First-principles data

PSTe₂Y₂ in P3̄m1, at 2 GPa by DFT-r2SCAN => volume change -2.884 %
WC-type NNb, at 3 GPa by DFT-PBEsol => volume change -0.867 %
Y8O8STe3 in P4/mmm, at 4 GPa by DFT-PBEsol => volume change -4.130 %
O₅SnW in I4mm, at 20 GPa by DFT-PBEsol => volume change -21.54 %
AsMnSbV in P3m1, at 6 GPa by DFT-PBEsol => volume change -5.447 %
PbZrO2Se in P4/mmm, at 5 GPa by DFT-PBE => volume change -4.738 %
C₉Si₃Sn₄ in P3m1, at 4 GPa by rVV10 => volume change -4.660 %
O₆SnSr₂Ta in P4/mmm, at 2.5 GPa by DFT-PBE (remark: doubtful: the k-mesh, or the interpolation on it, may be too coarse) => volume change -2.978 %
AsB₂GaN₂ in P3m1, at 5 GPa by DFT-PBEsol => volume change -2.519 %
NaAsTe2 in P4/mbm, at 4.5 GPa by DFT-PBEsol => volume change -13.06 %
ordered Ga₀.₇₅Al₀.₂₅ in I4/mmm, at 4 GPa by DFT-PBE => volume change -5.942 %
trigonal Te, at 4.5 GPa by PBE+D3(BJ) => volume change -8.725 %
rhombohedral perovskite KNbO₃, at 4 GPa by DFT-PBEsol => volume change -2.620 %
AlBP₂ in P6̄m2, at 1.5 GPa by PBE+D3(BJ) => volume change -7.547 %
FSbSn in P6̄m2, at 4 GPa by PBE+D3(BJ) => volume change -5.090 %
AuIn₄Ni₇ in P6̄m2, at 4 GPa by DFT-PBEsol => volume change -2.409 %
Pb₂SnSr in P4/mmm, at 1.5 GPa by DFT-r2SCAN => volume change -3.426 %
FScSe₃Zn₂ in P6̄m2, at 4 GPa by DFT-r2SCAN => volume change -3.877 %
3R-Se₂W in R3m, at 1 GPa by PBE+D3(BJ) => volume change -1.855 %
ordered Zr₀.₅Ti₀.₅O₂ in P4̄m2, at 4 GPa by DFT-PBE => volume change -2.525 %
MoN₅Nb₄ in R3̄m, at 20 GPa by DFT-PBEsol => volume change -5.149 %
Al₃As₂P₃SbTl₃ in P31m, at 8 GPa by DFT-PBEsol => volume change -9.852 %
BiGeSbSe₄ in I4̄m2, at 4.5 GPa by DFT-PBEsol => volume change -6.636 %
AsIW in P6̄m2, at 3 GPa by PBE+D3(BJ) => volume change -3.331 %